Calculated properties

[r2SCAN] Zr₂VAl₃ (R3̄m): G = 94 GPa, Young's modulus = 223 GPa
[r2SCAN+rVV10] anti-Th3P4-type La₄Sb₃: G = 30 GPa, Young's modulus = 77 GPa
[r2SCAN] HgGe₂O₅ (P1̄): G = 59 GPa, Young's modulus = 155 GPa
[r2SCAN] Mo₂GaC MAX phase: G = 103 GPa, Young's modulus = 263 GPa